| crystal | case | theory | remark | result |
|---|---|---|---|---|
| unsupported 5-cation-layer ZrO2 (010) slab cleaved from the monoclinic P21/c phase | bare | one-shot HSE06 on r2SCAN+rVV10 orbitals and geometries | not checked against measurements; it may have no barrier to the lower form; only metastable; the k-mesh can miss a band edge | electron affinity E_ea of the termination with the higher vacuum energy, using the bulk conduction band edge 3.52 eV; bulk-based EA of the surface with the lower E_vac 3.37 eV |
| a free-standing (110) film of 6 cation layers cut from tetragonal (P42/nmc) HfO2 | indexed on a 3.6 × 3.6 × 5.2 Å cell, with 2 × (O replaced by NH) on each face per 26 Å² cell | HSE06 on r2SCAN+rVV10 geometries | not checked against measurements; it may have no barrier to the lower form; sensitive to the arrangement of H; only metastable; the k-mesh can miss a band edge | bulk-referenced electron affinity (average of the two surfaces) 1.02 eV |
| unsupported (110) nanosheet comprising 6 cationic layers of t-Hf0.5Zr0.5O2 (P42/nmc) | indexed on a 3.6 × 3.6 × 5.2 Å cell, Hf and Zr in alternate planes, with 1 × (O added as a peroxide) on each face per 26 Å² cell | HSE06 on r2SCAN+rVV10 geometries | not checked against measurements; it may have no barrier to the lower form; only metastable; the k-mesh can miss a band edge | electron affinity E_ea of the termination with the higher vacuum energy, using the bulk conduction band edge 2.80 eV; bulk-based EA of the surface with the lower E_vac 2.71 eV |